Calculated properties

Compound & Case & Method & Remark & Ionic contribution to the polarization based on formal charges [μC cm⁻²] \\
\hline
a (101) superlattice of rutile TiO2 and HfO2 & 3 and 1 cation planes in turn, stress-free, space group Pc, the ideal rutile cell's axes & DFT (PBEsol) & not checked against measurements; the rutile cell can't hold a distortion that may lower it; functionals disagree on whether it's polar; the cell is polar, so this may be a frozen ferroelectric's response; undoped rutile TiO2 comes out much too soft & 12.3 \\
perovskite (BaZrO3)_8 cell with Bi occupying 1 and Li occupying 1 of the Ba positions & lowest arrangement found, stress-free, space group P4mm, pseudocubic axes a ≤ b ≤ c & DFT (PBEsol) & not checked against measurements; the cell is polar, so this may be a frozen ferroelectric's response; includes local shifts around the defects & 22.8 \\
perovskite cell of 8 KTaO3 units with 6 of its tantalum atoms replaced by niobium & one quasi-random cell, stress-free, space group Cm, pseudocubic axes a ≤ b ≤ c & DFT-LDA & not checked against measurements; the cell is polar, so this may be a frozen ferroelectric's response; one mode may be slightly unstable; the soft mode is very sensitive to the pseudopotentials; includes local shifts around the defects & 15.1 \\
rutile TiO2 codoped with 1 Sc_Ti and 1 Cl_O per 16 f.u. & lowest arrangement found, stress-free, space group Cm, the ideal rutile cell's axes a ≤ b & r2SCAN+rVV10 & not checked against measurements; the rutile cell can't hold a distortion that may lower it; the cell is polar, so this may be a frozen ferroelectric's response; undoped rutile TiO2 comes out much too soft; includes local shifts around the defects & 19.0 \\